Q: What does rev-vdW-DF2 give for the reaction Cu(acac)2* → Cu(CH3C(O)CHC(CH2)O)(acac)* + H* on Al-terminated θ-CuAl2(001) precovered with 1.6 acac per nm² (1.83 nm² cell, acac: acetylacetonate) (remark: this method missed its lab check on clean surfaces' barriers; the surface itself rearranges; the layer rearranges into a higher form than its reference, and a lower one may exist)?
A: The transition-state energy referenced to the vapour-phase reactant is -3.03 eV and the change in apparent activation energy relative to the clean surface, both measured from the gas phase is 0.48 eV.

Task: estimate the rev-vdW-DF2 result for the reaction Ti(CH3)2Cp2* → Ti(cyclo[CCHCHCHCH])(CH3)2(Cp)* + H* on Si-terminated C54-TiSi2(111) precovered with 17.6 Ti per nm² (1.82 nm² cell) (remark: this method missed its lab check on clean surfaces' barriers; the program warned about an electronic state; the barrier may be too low, as DFT didn't follow the whole path).
Answer: transition-state energy referenced to the vapour-phase reactant -2.78 eV